First-principles data

compound & symmetry & functional & result \\
\hline
C$_{17}$H$_9$F$_4$N & P-1 & r²SCAN+rVV10 shifted to the HSE06 gap & refractive index at long wavelengths 1.85; electronic permittivity 3.43; refractive index at 589 nm 1.93; birefringence at long wavelengths 0.529; birefringence at 589 nm 0.640; Abbe number 14 \\
Bi$_2$Ba$_5$OS & P4/mmm & r²SCAN+rVV10 shifted to the HSE06 gap & refractive index at long wavelengths 2.79; electronic permittivity 7.80; refractive index at 589 nm 3.32; birefringence at long wavelengths 0.011; birefringence at 589 nm 0.328; onset of direct absorption at 1 per μm 1.06 eV \\